DFT results

ZnO (0001)–MgEr interface by r2SCAN -> interfacial energy -9.29 J m-2